DFT results

Q: What does rev-vdW-DF2 give for atomic H adsorbed on Si-terminated C54-TiSi2(111) precovered with 17.6 H per nm² (1.36 nm² cell) (remark: the surface itself rearranges; the layer has a lower arrangement that the search missed; the search may have missed a lower arrangement of the layer; may include a further rebuilding of the surface)?
A: The shortest H–Si bond length between adsorbate and surface is 1.65 Å and the shortest H–Ti bond length between adsorbate and surface is 1.85 Å.

Q: What does rev-vdW-DF2 give for atomic H adsorbed on Si-terminated TaSi2(10-12) precovered with 7.9 CH3 per nm² (1.53 nm² cell) (remark: the surface itself rearranges; the layer has a lower arrangement that the search missed)?
A: The shortest H–Si bond length between adsorbate and surface is 1.69 Å and the shortest H–Ta bond length between adsorbate and surface is 1.92 Å.